Calculated properties

When a single Si atom adsorbed on Mo(100) is calculated with transition-state theory on RPBE with PBEsol's prefactor (remark: the same calculation in r2SCAN+rVV10 missed its lab check on barriers), the Γ_hop per path in the second easiest direction at 25 °C is 1.8e-19 s⁻¹, the Γ_hop per path in the second easiest direction at 100 °C is 4.3e-13 s⁻¹, the Γ_hop per path in the second easiest direction at 250 °C is 7.8e-06 s⁻¹ and the Γ_hop per path in the second easiest direction at 400 °C is 0.083 s⁻¹.
We ran transition-state theory on RPBE with r2SCAN+rVV10's prefactor on Sb/NiAl(110) (single adatom, bare surface) (remark: the same calculation in r2SCAN+rVV10 missed its lab check on barriers) and found that its Γ_hop per path in the second easiest direction at 25 °C is 2700 s⁻¹, its Γ_hop per path in the second easiest direction at 100 °C is 160000 s⁻¹, its Γ_hop per path in the second easiest direction at 250 °C is 1.7e+07 s⁻¹ and its Γ_hop per path in the second easiest direction at 400 °C is 2.2e+08 s⁻¹.
When a single Ge atom adsorbed on W(100) is calculated with transition-state theory on r2SCAN+rVV10 (remark: this method missed its lab check on barriers; the slab's magnetism may be an artefact), the Γ_hop per path in the second easiest direction at 25 °C is 3.3e-20 s⁻¹, the Γ_hop per path in the second easiest direction at 100 °C is 9.6e-14 s⁻¹, the Γ_hop per path in the second easiest direction at 250 °C is 2.3e-06 s⁻¹ and the Γ_hop per path in the second easiest direction at 400 °C is 0.028 s⁻¹.